Simulation summary

| Compound | System | Method | Maximum Rh–C bond distance in the adsorbate [Å] | Maximum C–O bond distance in the adsorbate [Å] |
|---|---|---|---|---|
| Rh(Me-amd)(CO)2 adsorbed on Rh(111) precovered with 1.9 Me-amd per nm² | 1.57 nm² cell, Me-amd: N,N'-dimethylacetamidinate | rev-vdW-DF2 | 1.98 | 1.23 |